Computed values

Task: estimate the r²SCAN-D4//ωB97X-D3(BJ) result for the gas-phase ion-pair formation e⁻ + MoCl4(NCMe) → MoCl4⁻ + MeCN⁺ + e⁻ (NCMe: acetonitrile) (remark: not checked against measurements).
Answer: thermochemical threshold at 0 K 9.97 eV

Task: estimate the ωB97X-D3(BJ) result for gaseous SeO2Br (name: bromodioxoselenium).
Answer: harmonic frequency ω_1 (of 6 modes, lowest first) 184 cm-1, harmonic frequency ω_2 (of 6 modes, lowest first) 204 cm-1, harmonic frequency ω_3 (of 6 modes, lowest first) 291 cm-1, harmonic frequency ω_4 (of 6 modes, lowest first) 352 cm-1, harmonic frequency ω_5 (of 6 modes, lowest first) 951 cm-1 and harmonic frequency ω_6 (of 6 modes, lowest first) 956 cm-1

Q: What does HSE06 (relaxed in HSE06) give for Cl on O's site in amorphous In-Ga-Zn oxide (In:Ga:Zn = 3:2:1) (Fermi level at the conduction band minimum, against ½Cl2 and ½O2) (remark: a learned potential made the glass; not checked against measurements; some of its traps are shallow in r2SCAN, and may ionise in a larger cell)?
A: The standard deviation of the site-dependent formation energy for the charge state q = -1 is 0.77 eV.

Task: estimate the DFT (r2SCAN) result for O_i in a-In-Zn-O (In:Zn = 2:1) (charge -2, as an oxide ion, with O bonded to In at 2.05 Å, In at 2.11 Å, In at 2.19 Å) (remark: a learned potential made the glass).
Answer: highest defect-mode frequency in the harmonic, fixed-host approximation 599 cm-1 and Bader charge q_Bader of that O -1.28 e